Calculated properties

a free-standing (112) film of 3 cation layers cut from tetragonal (P42/nmc) Hf0.5Zr0.5O2, indexed on a 3.6 × 3.6 × 5.2 Å cell, Hf and Zr in alternate planes, bare, held to its symmetry | LDA on r²SCAN+rVV10 geometries (remark: not checked against measurements) | energy of the crystal that it was cut from relative to the bulk monoclinic (P21/c) phase 84.7 meV per cation
freestanding (011)-oriented ZrO2 thin film 8 cation layers thick, cut from the ferroelectric orthorhombic Pca2_1 phase, polar c axis, 1×2 supercell, 3 OH⁻ adsorbed on the positive surface and as many H⁺ on the negative surface per 76 Å² cell | PBEsol on r²SCAN+rVV10 geometries (remark: not checked against measurements) | energy of the crystal that it was cut from relative to the bulk monoclinic (P21/c) phase 52.3 meV per cation
freestanding (101)-oriented HfO2 thin film 8 cation layers thick, cut from the ferroelectric orthorhombic Pca2_1 phase, polar axis ∥ c, HCl coverage of 3 per 36 Å² cell on each face, face signs from as-cut P | r²SCAN+rVV10 (remark: not checked against measurements) | energy of the crystal that it was cut from relative to the bulk monoclinic (P21/c) phase 44.8 meV per cation